Computed values

As_Se in a sheet of In2SeS (1-in-8 replacement) was studied in HSE06, where its electron affinity equals 5.44 eV.
In the lab, Te (P3121) shows an electron affinity of 4.6 eV. Within PBE, the (0001) surface of trigonal Te (P3121) (5.9 Å film) is found to have an electron affinity of 5.09 eV.
Within PBEsol, the (11-20) In2PSb surface (P3m1, no. 156) (8.7 Å thick layer) is found to have an electron affinity of 3.89 eV.
Within PBEsol, the (010) Sn4GeS3Te2 surface (R3m, no. 160) (8.3 Å thick layer) is found to have an electron affinity of 3.83 eV.
Within PBE0@PBE, a sheet of Sb2STe2 (R3m) (2 layers) (remark: doubtful) is found to have an electron affinity of 4.95 eV.
Experimentally, CdSe (wurtzite, P63mc) has an electron affinity of 4.95 eV (300 K). The (10-10) surface of wurtzite CdSe (P63mc) (3.8 Å film) was studied in HSE06+D3(BJ), where its electron affinity equals 3.59 eV.
Within BLYP, a sheet of WMoS4 is found to have an electron affinity of 3.89 eV.
Within r2SCAN, the (11-20) CdZnSeTe surface (R3m, no. 160) (12.7 Å thick layer) is found to have an electron affinity of 3.99 eV.
Within optB86b-vdW, a 2D slab of MoSeTe (P6_3mc, no. 186) (2-layer stack) (remark: doubtful) is found to have an electron affinity of 4.88 eV.
The (11-20) surface of BaCd2Sb2 (P-3m1) (4.9 Å film) was studied in PBE, where its electron affinity equals 3.02 eV.
the (001) NiNbO4 surface (P2/c, no. 13) (9.9 Å thick layer) was studied in optB88-vdW, where its electron affinity equals 6.89 eV.
In experiments on AlAs (F-43m), the electron affinity is 3.5 eV (approximate value). Within HSE06@PBE, the (110) zinc blende AlAs surface (10.1 Å thick layer) is found to have an electron affinity of 4.25 eV.